* an O vacancy with 2 N in place of 2 O beside it near the interface of amorphous La2O3 on amorphous SiO2, 0.5 Å into the amorphous La2O3 from interface 1: DFT-HSE06 (remark: one site in one model; not checked against measurements) passivation energy relative to N$_{2}$ and O$_{2}$ molecular reservoirs (negative = exothermic), E$_{F}$ at midgap of amorphous La$_{2}$O$_{3}$ 6.27 eV
* defect complex of an O vacancy and 2 N substituted for 2 adjoining O in the vicinity of the a-SiO$_{2}$–a-InGaZnO$_{4}$ interface (structural model 2), distance from interface 1 into the amorphous InGaZnO$_{4}$: 3.2 Å: HISS (remark: one site in one model; a nearby site is lower; a lower state of another sort isn't counted; a lower structure may be missing; involves a charge at which two N have bonded as N2 or its anion; the defect moves or rebonds away from this site; an unsure charge correction; not checked against measurements) passivation energy relative to N$_{2}$ and O$_{2}$ molecular reservoirs (negative = exothermic), E$_{F}$ at midgap of amorphous InGaZnO$_{4}$ -0.91 eV